DFT results

According to r2SCAN, an O atom (bonded to 2 Ga and 1 Zn at 1.83 to 2.03 Å) (the lower in coupling of 2 such) in amorphous In-Ga-Zn oxide (In:Ga:Zn = 1:3:2) (defect-free, quenched sample 1) (remark: such values missed their lab check; a learned potential made the glass) has a ¹⁷O quadrupole coupling constant (C_Q) of 5.09 MHz and a η (EFG) of 0.34. At the LAK on r²SCAN geometries level, an O atom (bonded to 1 In, 1 Ga and 1 Zn at 1.86 to 2.09 Å) in InGaZnO₄ (amorphous, low density, 5.24 g/cm³) (defect-free quenched configuration #5) (remark: such values missed their lab check; a learned potential made the glass) shows a ¹⁷O quadrupole coupling constant (C_Q) of 5.43 MHz. At the r²SCAN with semicore states level, an O atom (bonded to 1 Ga and 2 Zn at 1.84 to 1.98 Å) in amorphous In-Ga-Zn-O (In:Ga:Zn = 5:1:3) (defect-free quenched configuration #4) (remark: such values missed their lab check; a learned potential made the glass) shows a ¹⁷O quadrupole coupling constant (C_Q) of 4.54 MHz. According to r2SCAN, an O atom (bonded to 2 In and 1 Zn; 2.91 Å from the defect) at an O vacancy (charge 0; the missing O was bonded to 2 In and 2 Zn; nearest metals In at 1.3 Å, In at 1.8 Å, Zn at 2.3 Å, Zn at 2.7 Å and Ga at 3.5 Å) in amorphous In-Ga-Zn-O (In:Ga:Zn = 2:1:1) (remark: such values missed their lab check; a learned potential made the glass; includes a lasting rearrangement of the glass) has a ¹⁷O quadrupole coupling constant (C_Q) of 3.65 MHz and a η (EFG) of 0.58.